We ran MACE-MPA-0 (machine-learned potential) on Cd$_2$Pb$_2$S$_3$Se (space group P3m1, No. 156) and found that its mean atomic volume is 31.4 Å3/atom.
When InGaS2 (space group P63mc) is calculated with PBE0@PBE, the calculated band-gap energy is 2.56 eV.